First-principles data

MS-PBEl gives Ta3NbMn2Ru6 (space group I4mm) (remark: doubtful: it includes the strain energy of another functional's geometry) a mixing energy relative to Ta2MnRu3 and Nb2MnRu3 in the P4/mmm structure of -0.432 meV atom⁻¹.